An In atom (bonded to 5 O; to 6 O without the defect; 2.48 Å from the defect) at an O vacancy holding one H (charge -1; as H on metal; the missing O was bonded to 1 In, 2 Ga and 1 Zn; nearest metals Zn at 1.8 Å, Ga at 2.2 Å, Ga at 2.4 Å, In at 2.5 Å and Ga at 2.9 Å) in amorphous InGaZnO4 (a-InGaZnO4) was studied in HSE06 on r2SCAN geometries (remark: such values missed their lab check, which had only other elements; a learned potential made the glass; it may ionize in a larger cell; metals trap two of the electrons, and in HSE06 such forms are almost never as stable as charge +1; includes a lasting rearrangement of the glass), where its C_Q(¹¹⁵In) equals 350 MHz.
HfO2:Zr (Pca2₁, Zr on 25% of cation sites) (relaxed lattice parameters and positions (zero stress), one Hf24Zr8O64 SQS, no configurational averaging) was studied in r2SCAN, where its mean static k value at fixed strain equals 22.6, its ε_aa(0) at fixed strain, a being the long axis equals 19.8, its static relative permittivity ε_r along the b axis at constant strain equals 24.7 and its static dielectric tensor component ε_33 at fixed strain, with 3 along the polar axis c equals 23.2.
monoclinic (P21/c) ZrO2 with Mg on 3.12% of the cation sites and compensating vacancies on 1.56% of the O sites (stress-free, one quasi-random Zr31MgO63 cell) was studied in r2SCAN, where its mean static k value at fixed strain equals 19.6, its minimum principal value of the static relative permittivity tensor at fixed strain equals 16.5, its second-largest principal static permittivity at constant strain equals 20.5 and its largest principal low-frequency dielectric constant, clamped (fixed strain) equals 21.8.
The reaction IiPr → C9H15N2* + H* (by C-H scission, on the surface's metal atoms; IiPr = 1,3-diisopropylimidazol-2-ylidene) on bare TiN(100) (1.16 nm² cell) was studied in r2SCAN+rVV10, where its Bader net atomic charge of the reacting C at the saddle point equals 0.15 e and its Bader net atomic charge of the reacting H at the saddle point equals -0.17 e.